1. ScZr₃Fe₈ in R3m: r2SCAN local magnetic moment on Sc -0.64 μB
2. Y₂Sc₂CBi₂ in I4/mmm: r2SCAN local magnetic moment on Y 0.11 μB, local magnetic moment on Sc 0.19 μB, local magnetic moment on C -0.05 μB, local magnetic moment on Bi -0.03 μB